First-principles data

TM predicts that PtTeSe (P3m1, trigonal) has a DOS within ~0.4 eV of E$_F$ of 0.332 states/eV per atom. SevenNet-0 (machine-learned potential) gives Ca$_2$AlF$_8$ (C2/m, monoclinic) (remark: without LO-TO splitting) a maximum zone-center phonon frequency (no LO-TO splitting) of 543 cm⁻¹. HSE12 gives SrPdP (I4$_1$md, tetragonal) (uniaxial [100] strain of -1.5%) a calculated E$_{gap}$ of 0.00 eV. hybrid DFT (HSE06) predicts that Mg$_3$ZnGe$_4$As$_8$ (P1, triclinic) has an average distance between Mg and its 4 nearest neighbours of 2.610 Å. rVV10 predicts that TiSn$_2$S$_3$Se$_3$ (P3m1, trigonal) (remark: without LO-TO splitting) has a maximum zone-center phonon frequency (no LO-TO splitting) of 314 cm⁻¹. DFT-PBEsol predicts that NbVPt3Zn (I4/mmm) has a formation energy per atom of -0.62 eV per atom. HISS+SOC gives Mg$_2$Cd$_3$HgTe$_6$ (P3m1, trigonal) a calculated direct gap E$_g$,dir of 1.242 eV. PBEsol+DMFT gives TaTiN$_2$ (P31m, trigonal) a calculated E$_{gap}$ of 0.00 eV. hybrid DFT (HSE06) gives Al5As3Bi2 (R3m) (on the lattice of Al5As3Sb2) a calculated E$_{gap}$ of 0.70 eV. hybrid DFT (HSE06) predicts that Zr$_2$VRh (P4/mmm, tetragonal) has a calculated E$_{gap}$ of 0.00 eV. TPSS gives Ta$_4$Mo (R$\bar{3}$m, rhombohedral) (uniaxial [11$\bar{2}$0] strain of +2.25%) a DOS within ~0.2 eV of E$_F$ of 1.077 states/eV per atom. HSE12s gives NaHgSbSe$_4$ (I$\bar{4}$, tetragonal) a calculated E$_{gap}$ of 2.16 eV. DFT (r2SCAN) gives Zr$_3$IrGa$_5$ (P$\bar{6}$2m, hexagonal) a basal-plane ρ$_e$-ph at 300 K of 57.29 μΩ cm, an e-ph resistivity at 300 K (I ∥ c) of 42.72 μΩ cm, an electron-phonon coupling strength λ of 0.406 and a mean free path of electrons at 300 K of 5.163 nm. DFT-PBEsol gives PbCd3Zn2Se6 (Cm) an effective mass of electrons of 0.26 m_0. r²SCAN+SOC predicts that Pb$_4$SnSe$_2$Te$_3$ (R3m, rhombohedral) (remark: doubtful: it includes the strain energy of another functional's geometry) has a formation energy per atom of -0.44 eV per atom. SevenNet-l3i5 (machine-learned potential) gives Heusler HfPd$_2$Sn ((001) plane strained biaxially by +1.6%) a frequency of the lowest Γ-point optical mode (negative values denote imaginary frequencies) of 58.99 cm⁻¹. r²SCAN+D3(BJ)-ATM predicts that ScInO$_3$ (Pna2$_1$, orthorhombic) has a mean electronic dielectric constant ε$_∞$ of 4.543 and a static refractive index n(0) averaged over directions of 2.131. hybrid DFT (HSE06) predicts that PdAgO2 (Pmmm) has a volume of 13.6 Å^3/atom. BEEF-vdW predicts that TaNbMo (I4/mmm, tetragonal) has a DOS within ~0.4 eV of E$_F$ of 0.981 states/eV per atom and a TaMo$_2$–TaNb$_2$ mixing energy (P4/mmm endmembers as reference) of 11.16 meV per atom. hybrid DFT (HSE06) predicts that Ti$_2$Ir$_2$Rh$_3$Pt (Fmmm, orthorhombic) has an incompressibility of 291 GPa. PET-OMat-S (machine-learned potential) gives In$_5$N$_4$P (R3m, rhombohedral) (uniaxial [0001] strain of -0.75%) a frequency of the lowest Γ-point optical mode (negative values denote imaginary frequencies) of 38.43 cm⁻¹. PET-OMAD-S (machine-learned potential) gives Zr$_3$Ti (Pm$\bar{3}$m, cubic) a maximum zone-centre phonon frequency ω$_{max}$ of the modelled cell of 154.0 cm⁻¹ and a ΔE$_{mix}$ vs. Fm$\bar{3}$m Zr and Fm$\bar{3}$m Ti of 28.31 meV per atom. DFT-PBEsol gives Mg$_2$CoZn$_2$Cu (C2/m, monoclinic) an isotropic aggregate V$_P$ of 5.473 km s⁻¹, a transverse wave speed c$_T$ in a polycrystalline solid of 3.044 km s⁻¹ and a Debye temperature from elastic constants of 416.2 K. MACE-MPA-0 (machine-learned potential) gives TaNb$_2$Mo$_3$ (Cmmm, orthorhombic) a volume of 16.9 Å^3/atom.